Computed values

When Pb4 Se5 Sn1 (R-3m) is calculated with DFT-HSE06, the theoretical density is 7.718 g/cm3, the average nearest-neighbor distance is 3.061 angstrom, the length of lattice vector a is 4.337 angstrom, the c-axis lattice parameter is 53.19 angstrom and the mean distance between the tin site and the 6 closest atoms is 3.022 angstrom.
When As2 Cd2 Ge1 Sb2 Sn1 (P1) is calculated with DFT-r2SCAN, the theoretical density is 5.614 g/cm3, the average nearest-neighbor distance is 2.583 angstrom, the length of lattice vector a is 6.278 angstrom, the b-axis length is 6.281 angstrom, the c-axis lattice parameter is 7.461 angstrom and the mean distance between the germanium site and the 4 closest atoms is 2.561 angstrom.
When Co1 Ta7 (I4/mmm) is calculated with DFT-r2SCAN, the theoretical density is 16.06 g/cm3, the average nearest-neighbor distance is 2.789 angstrom, the length of lattice vector a is 4.567 angstrom, the c-axis lattice parameter is 13.15 angstrom and the mean distance between the cobalt site and the 8 closest atoms is 2.779 angstrom.
We ran DFT-r2SCAN on Al4 Au3 Mg2 Sr2 Zn1 (Cm) and found that its theoretical density is 6.345 g/cm3, its average nearest-neighbor distance is 2.772 angstrom, its length of lattice vector a is 16.91 angstrom, its b-axis length is 4.448 angstrom, its c-axis lattice parameter is 7.729 angstrom and its cell angle beta (conventional cell) is 117.2 deg.
When Al6 Mn5 (Immm) is calculated with DFT-PBEsol, the theoretical density is 4.940 g/cm3, the average nearest-neighbor distance is 2.494 angstrom, the length of lattice vector a is 4.096 angstrom, the b-axis length is 5.963 angstrom, the c-axis lattice parameter is 12.02 angstrom and the d_avg (Al site to first-shell neighbours) is 2.679 angstrom.
Measurements on Ag2 Ba1 Se4 Sn1 (orthorhombic, I222) find a density of 5.88 g/cm³ (calculated from X-ray cell). We ran DFT-HSE06 on Ag2 Ba1 Se4 Sn1 (I-42m) and found that its theoretical density is 5.727 g/cm3, its average nearest-neighbor distance is 2.685 angstrom, its length of lattice vector a is 7.292 angstrom, its c-axis lattice parameter is 8.589 angstrom and its mean distance between the tin site and the 4 closest atoms is 2.526 angstrom.
When Co1 Nb2 Ru5 Ta2 (C2/m) is calculated with DFT-r2SCAN, the theoretical density is 12.29 g/cm3 and the average nearest-neighbor distance is 2.602 angstrom.
We ran DFT-r2SCAN on Al2 As3 Ga2 N1 (P-4m2) and found that its theoretical density is 4.603 g/cm3, its average nearest-neighbor distance is 2.302 angstrom, its length of lattice vector a is 3.816 angstrom, its c-axis lattice parameter is 10.70 angstrom and its mean distance between the gallium site and the 2 closest atoms is 2.124 angstrom.
When Fe8 Ni3 Pd2 Rh3 (Amm2) is calculated with DFT-PBEsol, the theoretical density is 9.800 g/cm3, the average nearest-neighbor distance is 2.525 angstrom, the length of lattice vector a is 2.606 angstrom, the b-axis length is 5.199 angstrom, the c-axis lattice parameter is 28.62 angstrom and the mean distance between the palladium site and the 12 closest atoms is 2.606 angstrom.
We ran DFT-r2SCAN on Cr3 Mn1 O8 (Cm) and found that its theoretical density is 4.327 g/cm3, its average nearest-neighbor distance is 1.817 angstrom, its length of lattice vector a is 11.83 angstrom, its b-axis length is 3.742 angstrom, its c-axis lattice parameter is 6.168 angstrom and its cell angle beta (conventional cell) is 107.7 deg.
We ran r²SCAN+D3(BJ) on In1 Sb3 Te6 (R3m) and found that its theoretical density is 6.404 g/cm3, its average nearest-neighbor distance is 3.003 angstrom, its length of lattice vector a is 4.279 angstrom, its c-axis lattice parameter is 61.12 angstrom and its mean distance between the antimony site and the 6 closest atoms is 3.079 angstrom.
When Co1 Fe1 Ti1 V1 (F-43m) (under biaxial strain of +0.8% in the (001) plane) is calculated with DFT-r2SCAN (remark: doubtful), the theoretical density is 6.945 g/cm3, the average nearest-neighbor distance is 2.550 angstrom, the minimum first-shell coordination distance d_min of V is 2.550 angstrom, the largest V–ligand distance in the first coordination shell is 2.550 angstrom and the (001) out-of-plane strain is -0.499 %.
When Mg4 Se2 Sn1 Te3 (R3m) is calculated with DFT-r2SCAN, the theoretical density is 4.994 g/cm3, the average nearest-neighbor distance is 2.901 angstrom, the length of lattice vector a is 4.124 angstrom, the c-axis lattice parameter is 51.25 angstrom and the mean distance between the magnesium site and the 6 closest atoms is 2.883 angstrom.
When Ag1 Au1 Br6 Rb8 (Immm) is calculated with DFT-HSE06, the theoretical density is 3.475 g/cm3, the average nearest-neighbor distance is 3.496 angstrom, the length of lattice vector a is 9.950 angstrom, the b-axis length is 9.995 angstrom, the c-axis lattice parameter is 14.11 angstrom and the mean distance between the rubidium site and the 6 closest atoms is 3.527 angstrom.
Experiment gives unstrained Hf1 O4 Si1 (hafnon, zircon type, I41/amd) a density of 7 g/cm³. When Hf1 O4 Si1 (F-43m) (+2.4% [110] uniaxial strain) is calculated with DFT-r2SCAN, the theoretical density is 3.250 g/cm3, the average nearest-neighbor distance is 1.672 angstrom, the minimum first-shell coordination distance d_min of Hf is 1.927 angstrom, the largest Hf–ligand distance in the first coordination shell is 1.941 angstrom and the average transverse strain is -0.986 %.
We ran DFT-PBEsol on Cu4 Ga1 Ge3 (R3) and found that its theoretical density is 7.844 g/cm3, its average nearest-neighbor distance is 2.529 angstrom, its length of lattice vector a is 6.282 angstrom, its c-axis lattice parameter is 10.07 angstrom and its mean distance between the copper site and the 13 closest atoms is 2.855 angstrom.